Calculated properties

compound & system & functional & result \\
\hline
gas-phase formation of Ti(SiCl$_3$)Br$_3$ and HBr from TiBr$_4$ and SiHCl$_3$ by silylation & - & ωB97X-D3(BJ) & H-Br distance (new bond in the second product) 1.42 Å; H-Br Mayer bond order (new bond in the second product) 0.99 \\
the transition state of the gas-phase protolysis BBr3 + HI → BBr2I + HBr & singlet path & ωB97X-D3(BJ) & H-Br distance (forming bond) 1.71 Å; H-Br Mayer bond order (forming bond) 0.44 \\
saddle point for the gas-phase SiBr$_4$ + HCl → SiBr$_3$Cl + HBr protonolysis reaction & singlet reaction channel & ωB97X-D3(BJ) & H-Br distance (forming bond) 1.86 Å; H-Br Mayer bond order (forming bond) 0.30 \\